Computed values

We ran r2SCAN meta-GGA on magnesium in the core of the Σ = 19 (116)[11̄0] symmetric tilt CSL boundary in bcc molybdenum (substituting for Mo, 3.27 solute atoms per nm²) and found that its smallest distance between an magnesium atom and any molybdenum atom is 2.74 Å, its Bader charge on the magnesium solute is 1.56 e and its increase in normal expansion over the pure, solute-free grain boundary is 0.04 Å.